Calculated properties

When the (101̄0) Zr₂Ni₄GaSb surface (P3̄m1, No. 164) (10.7 Å film) is calculated with DFT-r2SCAN, the calculated VBM–CBM gap is 0.0 eV. When the (0001) Rh₃In₄ surface (R3̄m, No. 166) (21.7 Å film) is calculated with DFT-PBEsol, the work function Φ is 4.4 eV. We ran DFT-PBEsol on the (100) HfO₂ surface (Pmn2₁, No. 31) (3.4 Å film) and found that its ionization potential (IP) is 7.2 eV. When the (101̄0) BaLaTe₂ surface (R3̄m, No. 166) (4.0 Å film) is calculated with DFT-r2SCAN, the surface energy γ is 0.7 J/m². When the (110) ordered Ba₀.₅Sr₀.₂₅Ca₀.₂₅ surface (P4mm, No. 99) (13.5 Å film) is calculated with r2SCAN+D3(BJ)-ATM+SOC, the work function Φ is 2.5 eV. We ran DFT-HSE06 on Nb2Ni3Al (P63/mmc) and found that its formation energy per atom is -0.3 eV/atom. We ran DFT-PBEsol on neutral interstitial boron (Bᵢ) in Ti₆NO₂ (P3̄1m, No. 162) (27-atom cell) and found that its electronic density of states near the Fermi level (within about 0.4 eV) is 0.556 states/eV per atom. When a neutral calcium vacancy (VCa) (site 1 of 2) in Ca₈Pt₅Au (I4̄, No. 82) (28-atom cell) is calculated with optPBE-vdW, the electronic density of states near the Fermi level (within about 0.4 eV) is 0.385 states/eV per atom. When LuS₂ (P2₁/c, No. 14) is calculated with SevenNet-0 (machine-learned potential), the cell volume per atom is 19 Å^3/atom. When a chlorine atom occupying a selenium lattice site (ClSe) (site 2 of 3) in Y₆AsSe₅ (C2/m, No. 12) (1 in 15) is calculated with DFT-HSE06, the electronic density of states near the Fermi level (within about 0.4 eV) is 0.404 states/eV per atom. When the (010) surface of KNa2P (Pmmn) (12.8 Å film) is calculated with DFT-HSE06, the calculated VBM–CBM gap is 0.9 eV. When a neutral Rh-on-Hf antisite in HfRh2Co (P4/mmm) (32-atom cell, from the pure elements) is calculated with DFT-r2SCAN, the E_f is 3.3 eV. We ran DFT-PBEsol on the (010) ordered W₀.₅Mo₀.₅Ge₀.₅Si₁.₅ surface (Cmcm, No. 63) (11.9 Å film) and found that its surface energy γ is 2.4 J/m². When the (0001) Sn₂Se₃ surface (R3̄c, No. 167) (6.5 Å film) is calculated with HSEsol (remark: doubtful: this k-mesh is coarse for a metal), the electron affinity is 4.3 eV. We ran DFT-HSE06 on Ba₂SrIn₂As₄ (C2/m, No. 12) (remark: doubtful) and found that its effective mass of electrons is 0.25 mₑ. We ran SCAN+rVV10 on the (100) Y₂GaSi₂ surface (Immm, No. 71) (4.0 Å film) and found that its electronic density of states near the Fermi level (within about 0.2 eV) is 0.548 states/eV per atom. When neutral interstitial hydrogen (Hᵢ) in Sr₃Bi₂ (R3̄c, No. 167) (30-atom cell) is calculated with DFT-PBEsol, the net spin magnetisation per cell is 1 μ_B and the maximum atom-resolved spin moment is 0.246 μ_B. When a neutral osmium vacancy (VOs) in Li₄OsH₆ (R3̄c, No. 167) (44-atom cell, from the pure elements) is calculated with DFT-r2SCAN (remark: doubtful: the run may have ended in a false, metastable or unconverged electronic or spin state), the E_f is 5.9 eV. When the (110) surface of Rb2PdF3Br (Amm2) (5.4 Å film) is calculated with HISS (remark: doubtful: the cells may differ in a second way, such as a distortion that only some of them made, so their differences needn't come from the stated change), the ionization potential (IP) is 6.6 eV. When a neutral Rb interstitial in Rb2GeF6 (P63mc) (36-atom cell, from the pure elements) is calculated with DFT (LDA) (remark: doubtful: it includes the strain energy of another functional's geometry), the E_f is 0.3 eV. We ran DFT-r2SCAN on TiNb₄C₄ (I4/m, No. 87) and found that its a-axis lattice constant is 7.019 angstrom, its lattice parameter c is 4.483 angstrom, its crystal density is 7.029 g cm⁻³, its mean nearest-neighbour distance is 2.094 angstrom and its average nearest-neighbor distance around Nb (CN = 5) is 2.215 angstrom. We ran DFT-HSE06 on a potassium atom occupying a niobium lattice site (KNb) in ferroelectric LiNbO₃ (12.5% K) and found that its calculated energy gap between occupied and unoccupied states is 0.000 eV, its net spin magnetisation per cell is 4 μ_B and its maximum atom-resolved spin moment is 0.764 μ_B. When neutral interstitial oxygen (Oᵢ) in Ag₂AuGaF₆ (C2/m, No. 12) (30-atom cell) is calculated with evGW0@r2SCAN, the calculated largest spacing between adjacent energy levels near the Fermi level is 2.122 eV and the calculated energy gap between occupied and unoccupied states is 2.122 eV. When the (100) ZrNi₂Al₅ surface (I4/mmm, No. 139) (8.0 Å film) is calculated with DFT-PBEsol, the work function Φ is 4.4 eV. When BaPt₃ (R3̄m, No. 166) is calculated with DFT-HSE06 (remark: doubtful: it includes the strain energy of another functional's geometry), the formation energy per atom is -0.7 eV/atom. We ran PBEsol+DMFT on the (112̄0) RbMoTeO₆ surface (P312, No. 149) (5.3 Å film) and found that its max. long-lived d moment (PM state) is 0.288 μ_B, its maximum instantaneous local moment of a d shell is 1.606 μ_B and its QP mass enhancement is 1.460. We ran OFR2 on a germanium atom occupying an aluminum lattice site (GeAl) (site 4 of 7) in Ru₂Pt₅AgAl₇ (Cm, No. 8) (1 in 21) (remark: doubtful: the cells may differ in a second way, such as a distortion that only some of them made, so their differences needn't come from the stated change) and found that its electronic density of states near the Fermi level (within about 0.4 eV) is 0.600 states/eV per atom. When an indium atom occupying a tin lattice site (InSn) (site 5 of 5) in Sn₅Ge₃Si₄ (Pm, No. 6) (1 in 10) is calculated with DFT-HSE06, the electronic density of states near the Fermi level (within about 0.4 eV) is 0.092 states/eV per atom. We ran TASK on murdochite-type Mg₆MnO₈ and found that its calculated largest spacing between adjacent energy levels near the Fermi level is 2.934 eV and its calculated energy gap between occupied and unoccupied states is 2.934 eV. When a neutral rubidium vacancy (VRb) in Rb₂CaAgF₆ (P4/mmm, No. 123) (30-atom cell) is calculated with N12, the electronic density of states near the Fermi level (within about 0.4 eV) is 0.242 states/eV per atom. We ran DFT-HSE06 on the (100) BaBi₅ surface (Immm, No. 71) (10.1 Å film) and found that its work function Φ is 3.5 eV. When U₂W (I4/mmm, No. 139) is calculated with DFT-r2SCAN, the electronic density of states near the Fermi level (within about 0.4 eV) is 1.944 states/eV per atom.